Simulation summary

Si (#63) | PET-OMAD-S (machine-learned potential) (remark: doubtful: it includes the strain energy of another functional's geometry) | total-energy difference E − E_Pm-3m -5.88 meV/atom
CsPbBr3 (#38) | DFT (LDA) | total-energy difference E − E_Pm-3m -20.53 meV/atom